crystal & space group & method & result \\
\hline
Be$_2$ZnBaO$_4$ & No. 190 & G0W0 from r2SCAN (with r2SCAN's spin-orbit coupling added) & computed E$_g$^dir (G0W0+SOC) 5.17 eV; computed difference between the direct and fundamental band gaps (G0W0+SOC) 0.00 eV \\
Ti$_2$Cu$_2$La$_2$Ba$_2$O$_{11}$ & No. 123 & r2SCAN meta-GGA & ΔE$_f$ -3.0 eV atom⁻¹ \\